Calculated properties

Cs3Fe3O12Se2 (C2) / GGA-PBE / largest atomic moment: 3.16 μB / magnetisation: 0.00 T / lead of parallel spins over the best other order: -616 meV per magnetic atom
CdCsCu3F12 (R-3m) / HSE / largest atomic moment: 1.30 μB / magnetisation: 0.00 T / lead of parallel spins over the best other order: -73 meV per magnetic atom